DFT results

## Sc2SnS4 in Cmcm, orthorhombic
r2SCAN results
remark: has imaginary modes; without LO-TO splitting
top zone-centre optical mode: 357 1/cm

## Tl2Co(H2P2O7)2·2H2O in P-1, triclinic
r2SCAN+U results
remark: without LO-TO splitting
top zone-centre optical mode: 3405 1/cm

## SrCa2(TeO3)3 in P21, monoclinic
r2SCAN results
remark: without LO-TO splitting
top zone-centre optical mode: 802 1/cm

## BiPdSbO6 in P312, trigonal
r2SCAN results
remark: without LO-TO splitting
top zone-centre optical mode: 648 1/cm

## C8H8Br2CoN4 in I4122
r2SCAN+rVV10 results
remark: without LO-TO splitting
top zone-centre optical mode: 3220 1/cm

## SrYAgSeS2 in Cmcm, orthorhombic
r2SCAN results
remark: without LO-TO splitting
top zone-centre optical mode: 277 1/cm

## PdInF6 in P-1, triclinic
r2SCAN results
remark: without LO-TO splitting
top zone-centre optical mode: 582 1/cm

## C8H10FeO4 in P-1, triclinic
r2SCAN+rVV10 results
remark: without LO-TO splitting
top zone-centre optical mode: 3072 1/cm

## BaMgSnTe3 in P21/m, monoclinic
r2SCAN+rVV10 results
remark: without LO-TO splitting
top zone-centre optical mode: 292 1/cm

## PbTiO4 in I41md, tetragonal
r2SCAN results
remark: has imaginary modes; without LO-TO splitting
top zone-centre optical mode: 726 1/cm

## gugiaite (Ca2BeSi2O7)
r2SCAN results
remark: without LO-TO splitting
top zone-centre optical mode: 1016 1/cm

## SmMoO4F in P21/c, monoclinic
r2SCAN results
remark: without LO-TO splitting
top zone-centre optical mode: 990 1/cm

## Cr4SnSe8 in F-43m, cubic
r2SCAN results
remark: without LO-TO splitting
top zone-centre optical mode: 289 1/cm

## AgRh2F12 in P-1
r2SCAN+rVV10 results
remark: without LO-TO splitting
top zone-centre optical mode: 707 1/cm

## AgV2O6 in P-1, triclinic
r2SCAN results
remark: without LO-TO splitting
top zone-centre optical mode: 884 1/cm

## Pt3Bi2Se2 in I213, cubic
r2SCAN results
remark: has imaginary modes; without LO-TO splitting
top zone-centre optical mode: 223 1/cm

## Zr2N2Se in P63/mmc, hexagonal
r2SCAN results
remark: without LO-TO splitting
top zone-centre optical mode: 646 1/cm

## NaAlSiO4 in P213
r2SCAN results
remark: has imaginary modes; without LO-TO splitting
top zone-centre optical mode: 1129 1/cm

## TiFeIrGa in F-43m
r2SCAN results
remark: without LO-TO splitting
top zone-centre optical mode: 266 1/cm

## Ta3Al3C in Fd-3m, cubic
r2SCAN results
remark: without LO-TO splitting
top zone-centre optical mode: 649 1/cm

## Ba2Ru3O8 in C2/m, monoclinic
r2SCAN results
remark: without LO-TO splitting
top zone-centre optical mode: 618 1/cm

## Ba2SiSe2S2 in P21/m
r2SCAN+rVV10 results
remark: without LO-TO splitting
top zone-centre optical mode: 521 1/cm

## GaIrSe3 in Pnma, orthorhombic
r2SCAN results
remark: without LO-TO splitting
top zone-centre optical mode: 289 1/cm

## KAg2IrCl6 in R-3, rhombohedral
r2SCAN+rVV10 results
remark: without LO-TO splitting
top zone-centre optical mode: 324 1/cm